First-principles data

Q: What does full matrix elements in PBEsol, on HSE06's bands give for Sr3CaS4 (space group Cmmm, no. 65)?
A: The full-matrix-element hole mobility is 20 cm²/(V s).

Q: What does r2SCAN give for La3BiS6 (space group P21/m, no. 11)?
A: The cell volume per atom is 24.9 Å³/atom.

Q: What does r2SCAN give for Hf4NbN5 (space group I4/m, no. 87)?
A: The density ρ is 12.72 g/cm^3, the energy above the lowest-energy combination of other phases is 47 meV atom⁻¹, the cohesive energy is 7.34 eV/atom and the electronic density of states at the Fermi level N(EF) is 0.22 per eV per atom.

Task: estimate the r2SCAN result for Y3RuCu2 (space group P-3m1).
Answer: cell volume per atom 20.3 Å³/atom

Task: estimate the r2SCAN+rVV10 result for Ti3GaO (space group Pm-3m, no. 221) (remark: the magnetic order is undecided).
Answer: maximum local moment m_max 0.54 μ_B, saturation magnetization 0.47 T, Fermi-level spin polarization magnitude 22 % and E(lowest non-FM order) − E(FM) 7 meV per magnetic atom

Q: What does HSE06 give for Sr2Sb2O7 weberite?
A: The formation energy per atom is -2.15 eV/atom.

Q: What does r2SCAN, harmonic give for Ag2GeS3 (space group Cmc21) (element: Ag)?
A: The r2SCAN frequency of the lowest optical mode at Γ (negative values denote imaginary frequencies) is 26 cm-1, the highest q = 0 phonon frequency from the analytic part of the r2SCAN dynamical matrix is 415 cm-1, the softest cell-doubling zone-boundary phonon in r2SCAN (imaginary frequencies given as negative) is 17 cm-1, the phonon ω_min (r2SCAN, negative if imaginary, else 0) is 0 cm-1, the maximum phonon energy ħω_max (r²SCAN) is 441 cm-1 and the mean phonon wavenumber at the r²SCAN level is 178 cm-1.

Task: estimate the r2SCAN result for Cu2MgSiSe3S (space group Cm).
Answer: aa component of the lattice thermal conductivity tensor at 300 K (BTE with r2SCAN force constants) 4.94 W m-1 K-1, κph(300 K) parallel to b from the Peierls–Boltzmann equation at the r²SCAN level 4.49 W m-1 K-1, lattice contribution to the c-axis thermal conductivity at 300 K from Boltzmann transport theory at the r2SCAN level 4.65 W m-1 K-1, mean free path above which phonons carry half of the heat at 300 K (Boltzmann transport, r²SCAN) 148.6 nm, average LTC at 300 K excluding isotope scattering, from r2SCAN Boltzmann transport calculations 4.65 W m-1 K-1 and 4-phonon to total scattering rate ratio for heat-carrying modes (phonon BTE, r2SCAN, 300 K) 13.0 %

Q: What does r2SCAN+rVV10 give for the (001) facet of BaIrIn2 (space group Cmcm, no. 63)?
A: The workfunction is 3.71 eV.

Q: What does HSE06 give for Rb2Hg(TeO3)2 (space group C2/m, no. 12)?
A: The net magnetization is 0.00 μB per atom.

Q: What does r2SCAN give for the (010) facet of La2Fe2Te5 (space group Cmc21, no. 36)?
A: The valence band maximum below the vacuum level is 4.97 eV.

Task: estimate the strained cells' levels (r2SCAN, without spin-orbit coupling) result for Cs2P2S6 (space group Immm, no. 71).
Answer: electron deformation potential 1.2 eV

Task: estimate the Boltzmann equation in r2SCAN result for Mn3TeO6 (space group R-3, no. 148).
Answer: coherence fraction κC/(κP + κC) at 300 K from r2SCAN BTE calculations 14.78 % and mean phonon Γ/ω at 300 K (r2SCAN BTE) 3.44 %

Q: What does r2SCAN, with independent particles give for La3Ni2Ge2 (space group Immm, no. 71)?
A: The 365 nm k value of the film is 2.19 and the film n at 365 nm is 2.24.

Task: estimate the r2SCAN+DMFT at 600 K with a fixed double counting result for Fe4Ni5Zn (space group Pmmm, no. 47).
Answer: relative change in ρ at one-tenth of the assumed scattering rate 5 %, thermoelectric power factor S²σ of the paramagnetic phase at 600 K from DMFT 0.0 μW/(cm K²) and electronic contribution to the thermal conductivity of the paramagnetic phase at 600 K (DMFT) 15.3 W m-1 K-1

Task: estimate the r2SCAN, from the optical spectrum result for Hf3Si (space group P42/n, no. 86).
Answer: Drude plasma energy ħω_p 1.74 eV

Q: What does r2SCAN+rVV10 give for the (221) facet of Dy3GaS6 (space group Cmc21, no. 36)?
A: The γ_surf is 0.76 J/m2.

Task: estimate the r2SCAN result for B2 CoGa.
Answer: elastic shear modulus 93 GPa and E-modulus 238 GPa

Q: What does strained cells' levels (r2SCAN, without spin-orbit coupling) give for Ag2SiSe3 (space group Cmc21)?
A: The electron deformation potential is 5.5 eV.

Task: estimate the r2SCAN result for Ca2B6O11 (space group P21/c, no. 14).
Answer: bulk modulus K 99 GPa

Task: estimate the G0W0 from r2SCAN result for Dy2(CN2)3 (space group C2/m, no. 12) (start: r²SCAN) (remark: 4f levels left out).
Answer: minimum direct gap from r²SCAN-based G₀W₀ 4.64 eV and smallest vertical gap minus band gap by single-shot GW on r2SCAN orbitals 0.25 eV

Task: estimate the r2SCAN, for the best-conducting or the mean polarisation result for Ca2Ga3Ge (space group P3m1, no. 156) (remark: above a zero of ε1 at 0.90 eV that is too damped to count).
Answer: lowest plasmon energy (best-conducting or mean polarization) 13.18 eV

Q: What does r2SCAN give for orthorhombic Ba2SiO4 (space group Pnma)?
A: The density ρ is 5.44 g/cm^3, the energy above the lowest-energy combination of other phases is -76 meV atom⁻¹ and the cohesive energy is 6.14 eV/atom.
Measurements on it find a density of 5.48 g/cm³ (Eu2+-activated phosphor).

Q: What does HSE06 give for Zn3TeSe2 (space group Cc)?
A: The calculated band gap Eg is 2.27 eV.